* Cd₅Se₄Te (I4̄, No. 82), (100) facet, 14.6-Å-thick slab: GAM IP 5.34 eV
* CoSiZr₂ (Pmc2₁, No. 26): SevenNet-l3i5 (machine-learned potential) volume 17.3 Å³ per atom
* BiS₈Sb₃ (Cm, No. 8): rev-vdW-DF2 formation energy referenced to the C2/m phases of BiS₂ and SbS₂ 2.804 meV per atom
* C₇GeSi₇Sn (P3m1, No. 156), Al substituting for Si (site 4 of 7), 1/21 substitution: r²SCAN lattice parameter a 3.212 angstrom, c-axis lattice parameter 21.67 angstrom, mean dopant–neighbour distance over the 3 closest atoms 2.022 angstrom, ΔV_atom/V_atom 0.685 %
* SrNi3Al2 (P6/mmm), Ge substituting for Al, 1 in 12: r²SCAN substitution energy E_sub -0.09 eV
* Pd₂Si (P31m, No. 157), Li substituting for Si (site 2 of 2), 1/9 substitution: r²SCAN (remark: doubtful) substitution energy E_sub 0.78 eV
* MoRh3Al2 (P4/mmm), Ni substituting for Rh (13-fold site), 1 in 12: r2SCAN+rVV10 substitution energy E_sub 0.86 eV
* MnGa (R-3m), Re substituting for Mn (site 1 of 3), 1 in 13: HSE density of states within about 0.4 eV of the Fermi energy 0.414 states/eV per atom, spin polarisation near the Fermi level -39.17 %, total spin magnetic moment of the cell 43.3 μ_B, largest local magnetic moment (spin contribution) 3.888 μ_B
* Cl₆CsTa (C2/m, No. 12): r²SCAN electron effective mass 1.75 m_0
* Mo₃ReSe₈ (Imm2, No. 44), As substituting for Se (site 4 of 4), 1/16 substitution: r2SCAN+D3(BJ) density of states within about 0.4 eV of the Fermi energy 0.203 states/eV per atom
* delta′-Ti2N (I41/amd), In substituting for Ti, 1 in 20: HSE12s density of states within about 0.4 eV of the Fermi energy 0.371 states/eV per atom
* double perovskite Cl₆Cs₂FeNa, neutral native Cs interstitial, 30-atom supercell: GGA-PBEsol total spin magnetic moment of the cell 14 μ_B, largest local magnetic moment (spin contribution) 3.811 μ_B